First-principles data

Crystal  Space group  Method  Result
WMoPt2  P4/mmm  DFT-PBEsol  atomic volume 15.0 Å^3/atom
PtNiSi  P4/nmm, No. 129  r2SCAN+rVV10  formation energy from the elements -0.66 eV/atom